## La$_4$AsTe$_2$Se (P2/m)
r2SCAN+rVV10 results
remark: metallic, and in good metals electrons carry most of the heat
B/G ratio: 1.88
longitudinal elastic wave velocity (v$_l$): 4.18 km/s
transverse sound velocity: 2.33 km/s
mean sound speed: 2.60 km/s
θ$_{Debye}$: 246 K
κ$_L$,min: 0.50 W m⁻¹ K⁻¹

## C14H9NOS (P21)
r2SCAN+rVV10 shifted to the HSE06 gap results
absorption threshold for vertical transitions at α = 1 μm⁻¹: 3.49 eV
computed onset–gap separation (E$_{onset}$ − E$_{gap}$): 0.05 eV
absorption threshold for vertical transitions at α = 10 μm⁻¹: 3.55 eV
direct-transition absorption coefficient α(589 nm): 0.00 per μm
η$_{max}$ of an ideal 0.5 μm thick solar cell (direct transitions only): 1.1 %

## Sc$_3$Ir$_3$Ge$_2$Si (P$\bar{6}$2m)
r2SCAN results
enthalpy of formation: -1.13 eV per atom

## C$_{30}$H$_{32}$N$_6$O$_2$ (P$\bar{1}$)
r2SCAN+rVV10 results
mean Bader charge on carbon atoms: 0.14 e
mean Bader charge on hydrogen atoms: 0.04 e
mean Bader charge on oxygen atoms: -1.17 e
mean Bader charge on nitrogen atoms: -0.55 e